Calculated properties

N1 Zn3 Zr3 (Fd-3m) was studied in r2SCAN, where its shear modulus equals 87 GPa and its Young's modulus E equals 216 GPa.

O6 Re1 Y2 (P42/mnm) was studied in r2SCAN, where its shear modulus equals 67 GPa and its Young's modulus E equals 177 GPa.

Within r2SCAN, Lu1 N2 Sc1 (R-3m) is found to have a r2SCAN high-frequency relative permittivity of 10.76.

B1 O4 Ta1 (I41/amd) was studied in r2SCAN, where its self-trapping energy of the hole polaron equals 0.10 eV and its ε_STH − ε_VBM equals 0.91 eV.

P1 Si1 Zr1 (P4/nmm) was studied in r2SCAN, where its D_calc equals 4.84 g/cc, its signed distance to the hull of all other phases (positive above) equals 165 meV/atom, its E_coh equals 5.45 eV atom⁻¹ and its density of states at the Fermi level equals 0.28 per eV per atom.

Hg2 Mo1 O8 W1 (Pc) was studied in r2SCAN, where its bulk elastic modulus equals 40 GPa.

Within r2SCAN, C8 Hf2 In1 Sb1 Zr7 (R3m) is found to have a ΔEf of -0.92 eV atom⁻¹.

Ra2NiPtO6 (P-3m1) was studied in r2SCAN+U, where its shear modulus equals 21.5 GPa and its Young's modulus E equals 59.5 GPa.